DFT results

We ran LAK + Landauer transport on Mg at the fcc Cu Σ13(510)[001] STGB (substitutional at Cu site, 3.07 solute atoms/nm²) (remark: the same calculation in r2SCAN missed its lab check on pure metals' clean boundaries; may not be converged) and found that its ΔRA relative to the clean boundary is 0.014 fΩ m², its AR is 0.130 fΩ m², its mean probability of electron backscattering at the interface is 12.8 % and its Landauer G/A is 0.9827 ×10¹⁵ S/m².

When S at the Σ3 (112) coherent twin (symmetric tilt about [1-10]) in bcc W (substitutional at W site, 2.71 solute atoms/nm²) is calculated with PBEsol+SOC + Landauer transport (remark: the same calculation in r2SCAN missed its lab check on pure metals' clean boundaries; may not be converged), the ΔRA relative to the clean boundary is 0.28 fΩ m², the AR is 1.47 fΩ m², the mean probability of electron backscattering at the interface is 53.5 % and the Landauer G/A is 0.3635 ×10¹⁵ S/m².